Simulation summary

At the r2SCAN+rVV10 level, Pca2₁ ZrO₂ with 6.25% Ge on the cation sites ((001)-oriented film at -1% epitaxial strain, biaxial, one Zr₃₀Ge₂O₆₄ special quasirandom structure, uniform switching through the Pbcm phase, oxygen ions passing through the cation planes) shows a mean travel of the anions relative to the cations of 0.780 Å and an effective charge of an anion over its travel of -2.01 e. According to r2SCAN+rVV10, Nb/N co-substituted polar orthorhombic HfO₂, Nb at 12.5% of the cation sublattice and N at 6.25% of the anion sublattice (stress-free, one Hf₂₈Nb₄O₆₀N₄ SQS, homogeneous ferroelectric reversal, oxygen shifting across the cation planes via the Pbcm phase) has a mean travel of the anions relative to the cations of 0.682 Å and an effective charge of an anion over its travel of -2.03 e. According to r2SCAN+rVV10, w-GaN:Yb with Yb at 8.33% of cation sites (unstressed, one Ga₄₄Yb₄N₄₈ SQS, uniform polarity inversion across the flat-layer hexagonal state) has a mean travel of the anions relative to the cations of 1.259 Å and an effective charge of an anion over its travel of -2.98 e. At the r2SCAN+rVV10 level, polar orthorhombic (Pca21) HfO₂ with Al on 6.25% of the cation sites and compensating vacancies on 1.56% of the O sites ((001)-oriented film at 0% epitaxial strain, biaxial, one Hf₃₀Al₂O₆₃ special quasirandom structure, uniform switching through the t-phase) (remark: the tetragonal structure is distorted) shows a mean travel of the anions relative to the cations of 0.480 Å and an effective charge of an anion over its travel of -1.95 e. At the r2SCAN+rVV10 level, Pca2₁ ZrO₂ with In on 6.25% and Ta on 6.25% of the cation sites (σ = 0, Zr₂₈In₂Ta₂O₆₄ SQS (one configuration), homogeneous P reversal through P4_2/nmc) shows a mean travel of the anions relative to the cations of 0.572 Å and an effective charge of an anion over its travel of -1.97 e. According to r2SCAN+rVV10, polar orthorhombic (Pca21) HfO2 with B on 12.5% of the cation sites and compensating vacancies on 3.12% of the O sites (stress-free, one quasi-random Hf28B4O62 cell, uniform polarization reversal with oxygen crossing the cation planes, through Pbcm) has a mean travel of the anions relative to the cations of 0.839 Å and an effective charge of an anion over its travel of -2.02 e. At the r2SCAN+rVV10 level, Pca2₁ ZrO₂ ((111)-oriented layer strained biaxially by -2%, whole-crystal polarization flip by way of the tetragonal polymorph) shows a mean travel of the anions relative to the cations of 0.607 Å and an effective charge of an anion over its travel of -1.98 e. According to r2SCAN+rVV10, polar orthorhombic (Pca21) Hf0.5Zr0.5O2 with La on 6.25% of the cation sites and compensating vacancies on 1.56% of the O sites ((001) film at -1% biaxial strain, one quasi-random Hf15Zr15La2O63 cell, uniform polarization reversal with oxygen crossing the cation planes, through Pbcm) has a mean travel of the anions relative to the cations of 0.690 Å and an effective charge of an anion over its travel of -2.01 e.